Compound  Symmetry  Method  Mean distance from the Ga site to its 4 nearest neighbours [Å]
GaSeI  C2/m  HSE06+D3  2.476